Formula & Case & Method & Remark & Core-level Al 2p3/2 binding energy (from the vacuum level of the adsorbate-free surface, calibrated to one measured line) [eV] \\
\hline
fluorinated monoclinic HfO₂(-111) surface (18.3 F/nm²) & Al atom (in CH3Al; bonded to C, and to 3 F of the surface) of reacted AlMe3 (split into CH3Al (on F) and C2H6 (with no bond to the surface)), 0.76 nm⁻² coverage & r2SCAN ΔSCF on r2SCAN+rVV10 geometries & its lab check passed, but had no case like this; the surface is metastable, as it has a lower form; its calibration, in a metal, may not carry over; other products may be lower & 82.49 \\